Calculated properties

With PBEsol, we obtain for Zr on the Ca site (ZrCa) in Ag₂Ca in Imma (substitution level 1/8) (remark: doubtful) a substitution energy of 1.58 eV. With HSE06, we obtain for Si substituting for Al (site 3 of 4) in ScHf3Al8 in P3m1 (1 in 24) a substitution energy of 0.13 eV. With MACE-MPA-0 (machine-learned potential), we obtain for Zn on the Ga site (ZnGa) in GaAuZr₆ in Pm3̄ (substitution level 1/4) a substitution energy of 0.88 eV. Calculations on Sb substituting for Ca in CaAgTaS4 in Cmcm (1 in 4) with r2SCAN yield a substitution energy of 5.65 eV. With N12, we obtain for Si on the C site (SiC) in Sc₄C₂SSe in P6̄m2 (substitution level 1/8) (remark: doubtful: it includes the strain energy of another functional's geometry) a substitution energy of 0.96 eV. Calculations on O substituting for B in IrB in P63/mmc (1 in 16) with r2SCAN yield a substitution energy of 1.68 eV. Calculations on In on the Pd site (InPd) (next to 7 Al, 1 Hf and 6 Pd) in Al₂Pd₃Hf in P3̄m1 (substitution level 1/18) with SevenNet-0 (machine-learned potential) yield a substitution energy of 1.55 eV. Calculations on Zr on the Ti site (ZrTi) in L12 Ir₃Ti in Pm3̄m (substitution level 1/8) with r2SCAN yield a substitution energy of 0.08 eV. Calculations on Mo on the U site (MoU) in UKO₃ in Pm3̄m (substitution level 1/7) with HSE06 (remark: doubtful: it includes the strain energy of another functional's geometry) yield a substitution energy of 7.54 eV. With PET-MAD-S 1.6 (machine-learned potential), we obtain for As on the S site (AsS) in a sheet of Re₂SSeTe₂ (substitution level 1/6) a substitution energy of 0.97 eV. Calculations on As on the S site (AsS) (site 1 of 3) in CdCu₂SiS₄ in Pmn2₁ (substitution level 1/16) with PBEsol yield a substitution energy of 1.75 eV. Calculations on Sb on the As site (SbAs) in CaSrRb₂As₂ in P4̄m2 (substitution level 1/8) with r2SCAN+D3(BJ) (remark: doubtful: it includes the strain energy of another functional's geometry) yield a substitution energy of 0.17 eV. Calculations on Re on the W site (ReW) (site 1 of 3) in Rh₅W₃ in Amm2 (substitution level 1/12) with PBEsol yield a substitution energy of 0.29 eV. Calculations on Lu on the Sc site (LuSc) (site 2 of 2) in Sc₃S₄ in Cmmm (substitution level 1/12) with MACE-MPA-0 (machine-learned potential) yield a substitution energy of -0.29 eV. Calculations on Pt on the Ni site (PtNi) in Zn₃Ni₂Sr in P6/mmm (substitution level 1/12) with rev-vdW-DF2 (remark: doubtful: it includes the strain energy of another functional's geometry) yield a substitution energy of -1.01 eV. Calculations on Si on the Ge site (SiGe) in Co₆BGe₂ in P6̄2m (substitution level 1/6) with r2SCAN yield a substitution energy of -0.91 eV.